Calculated properties

rhombohedral SrPtZnGa(11-20) (R3m), film thickness 8.7 Å
functional: GGA-PBEsol
remark: doubtful
density of states N(E) averaged over approximately EF ± 0.2 eV: 0.549 states/eV per atom

Ir2Co3 (Immm)
functional: LDA
density of states N(E) averaged over approximately EF ± 0.2 eV: 1.350 states/eV per atom
spin polarisation in the vicinity of the Fermi level: -23.58 %
highest spin magnetic moment among all atomic sites: 1.517 μB

Cu2Al3 (Immm)
functional: LDA
density of states N(E) averaged over approximately EF ± 0.2 eV: 0.344 states/eV per atom

orthorhombic MnAs (manganese monoarsenide) (Pnma), (001) slab, film thickness 8.9 Å
functional: GGA-PBEsol
remark: doubtful
density of states N(E) averaged over approximately EF ± 0.2 eV: 0.695 states/eV per atom

hexagonal Ti (titanium) (P6/mmm), (11-20) slab, film thickness 4.5 Å
functional: GGA-PBE
density of states N(E) averaged over approximately EF ± 0.2 eV: 2.245 states/eV per atom

orthorhombic ordered TaAs0.5P0.5(010) (Imm2), film thickness 6.8 Å
functional: GGA-PBE
density of states N(E) averaged over approximately EF ± 0.2 eV: 0.514 states/eV per atom

AlB2-type YB2 (P6/mmm), (11-20) surface, 11.5 Å film
functional: r²SCAN
density of states N(E) averaged over approximately EF ± 0.2 eV: 0.358 states/eV per atom

orthorhombic PtPdGeSi(010) (Pmc21), film thickness 12.2 Å
functional: r²SCAN
remark: doubtful
density of states N(E) averaged over approximately EF ± 0.2 eV: 0.363 states/eV per atom

alpha-elemental gallium(010), film thickness 7.6 Å
functional: LDA
density of states N(E) averaged over approximately EF ± 0.2 eV: 0.568 states/eV per atom

SnGe, (100) film, about 11 Å thick, with Ta for the outermost Sn
functional: r²SCAN
density of states N(E) averaged over approximately EF ± 0.2 eV: 0.455 states/eV per atom

Ag (Fm-3m)
functional: GGA-PBE
density of states N(E) averaged over approximately EF ± 0.2 eV: 0.259 states/eV per atom
mean Fermi velocity ⟨vF⟩: 14.42 10⁵ m/s

orthorhombic CoPd2Ni(110) (Pmmm), film thickness 8.5 Å
functional: LDA
density of states N(E) averaged over approximately EF ± 0.2 eV: 1.476 states/eV per atom
spin polarisation in the vicinity of the Fermi level: -69.70 %
highest spin magnetic moment among all atomic sites: 1.922 μB

hexagonal LiCu2Cd(10-10) (P63/mmc), film thickness 3.7 Å
functional: GGA-PBE
density of states N(E) averaged over approximately EF ± 0.2 eV: 0.285 states/eV per atom

orthorhombic PtNi3Al4(100) (Cmmm), film thickness 8.7 Å
functional: r²SCAN
density of states N(E) averaged over approximately EF ± 0.2 eV: 0.497 states/eV per atom

tetragonal MoN (molybdenum mononitride) (I4/mmm)
functional: LDA
density of states N(E) averaged over approximately EF ± 0.2 eV: 0.475 states/eV per atom
mean Fermi velocity ⟨vF⟩: 4.701 10⁵ m/s

orthorhombic MgCuAl2(001) (Cmcm), film thickness 3.6 Å
functional: r²SCAN
density of states N(E) averaged over approximately EF ± 0.2 eV: 0.760 states/eV per atom